amorphous InGaZnO4 of low density (5.24 g/cm³), O atom (bonded to 1 Ga and 2 Zn; 3.16 Å from the defect) at interstitial H (charge -1; as a hydroxyl; nearest metals Zn at 2.3 Å, Zn at 2.6 Å, In at 2.9 Å, In at 3.0 Å and In at 3.3 Å); HSE06 on r2SCAN geometries (remark: such values missed their lab check; a learned potential made the glass; metals trap two of the electrons, and in HSE06 such forms are almost never as stable as charge +1); ¹⁷O NMR quadrupolar coupling parameter C_Q: 4.27 MHz